DFT results

Crystal	Symmetry	Case	Method	Remark	Isotropic ⁹¹Zr HFCC [MHz]
monoclinic ZrO2	P21/c	N on O's site next to interstitial H, charge -1, spin 1/2, on the O site with 3 Zr at a mean 2.09 Å, about C1 symmetry, nucleus: Zr with 7 O at 2.09 to 2.27 Å, 3.3 Å from the atom with the most spin	HSE06	hardly checked against measurements for such a metal; this charge is never the stable one; much of the isotropic part may be the PAW potential's error; the isotropic part is numerically unsure by about 3 MHz; the orbital term is left out, and may be large; the isotropic part lacks core polarization	31.9
ZrHfO4	Pc	C(O) defect, polar orthorhombic phase, Hf and Zr in alternate (001) planes, charge +3, spin 1/2, on the O site with 2 Hf and 2 Zr at a mean 2.19 Å, about C1 symmetry, nucleus: Zr with 6 O at 2.06 to 2.19 Å and 1 C at 2.32 Å, 2.32 Å from the atom with the most spin	DD-PBE0 on HSE06 geometries	the isotropic part is numerically unsure by about 3 MHz; the isotropic part lacks core polarization	-2.93
monoclinic HfO2	P21/c	Zr on Hf's site, charge -1, spin 1/2, about C1 symmetry, nucleus: Zr with 7 O at 2.11 to 2.30 Å, part of the defect and with the most spin	HSE06	hardly checked against measurements for such a metal; much of the isotropic part may be the PAW potential's error; the isotropic part is numerically unsure by about 3 MHz; the orbital term is left out, and may be large; the isotropic part lacks core polarization	78.7
α-quartz SiO2	-	Zr(Si) defect, charge -1, spin 1/2, about C2 symmetry, nucleus: Zr with 4 O at 2.00 to 2.02 Å, part of the defect and with the most spin	PBEsol on HSE06 geometries	hardly checked against measurements for such a metal; a lower, rearranged state exists; much of the isotropic part may be the PAW potential's error; the isotropic part is numerically unsure by about 3 MHz; the orbital term is left out, and may be large; the isotropic part lacks core polarization	-305
diamond cubic Si	Fd-3m	Zr(i) defect, charge +2, spin 1, about C3v symmetry, nucleus: Zr with 10 Si at 2.52 to 2.85 Å, part of the defect and with the most spin	PBEsol on HSE06 geometries	hardly checked against measurements for such a metal; much of the isotropic part may be the PAW potential's error; the isotropic part is numerically unsure by about 3 MHz; the orbital term is left out, and may be large; the isotropic part lacks core polarization	15.1